rhombohedral ZnNiF6(01-15) slab (R-3), spin-unpolarized; r2SCAN; surface energy 1.21 J/m²
rhombohedral SrAuAl4Ge2 (R-3m); r2SCAN; calculated band gap 0.00 eV
rhombohedral In3Se2S2 (R-3m); r2SCAN+rVV10; mean surface energy of the equilibrium shape 0.26 J/m²; share of the equilibrium shape on its main form of face 56 %; flatness of the equilibrium shape 2.58; elongation of the equilibrium shape 1; sphericity of the equilibrium shape 0.76; formation energy of a 5 nm particle -0.612 eV per atom
MnAu4 (I4/m); r2SCAN; net magnetic moment 0.87 μB per atom [observed: saturation moment per atom 0.83 μB (Ni4Mo type, extrapolated to 0 K)]
tetragonal Pd5HgSb(111) slab (P4/mmm); r2SCAN; surface energy 1.28 J/m²
tetragonal Ta2Rh5Ge (P4/mmm); r2SCAN; root-mean-square Fermi velocity 4.37 10⁵ m/s; plasma frequency along a 3.82 eV; plasma frequency along b 3.82 eV; plasma frequency along c 5.48 eV
Ca3Ga2O6 (Pc); HSE06; formation energy -2.52 eV per atom
rhombohedral SiTe (R3m); HSE06; calculated least direct gap 0.31 eV
cubic In5Se8 (F-43m), spin-unpolarized; r2SCAN+rVV10; density 5.77 g/cm³; cohesive energy 3.27 eV/atom; states at Fermi level 0.87 per eV per atom
rhombohedral La3NdO6 (R-3); HSE06 (remark: 4f levels left out); calculated least direct gap 5.11 eV; calculated band gap with spin-orbit coupling 5.08 eV
monoclinic Ga3SiCN3 (Pm), Ni_Ga defect; r2SCAN, against HSE06's band edges; defect's donor level, below the conduction-band bottom 3.38 eV; defect's acceptor level, above the valence-band top 1.81 eV; defect's deepest level, from the nearer band edge 1.81 eV
Cu3Al2 (R-3m); r2SCAN; density 6.45 g/cm³; energy above competing phases 39 meV/atom; cohesive energy 3.97 eV/atom; states at Fermi level 0.16 per eV per atom [observed: Cu3Al2 (δ): density 6.25 g/cm³]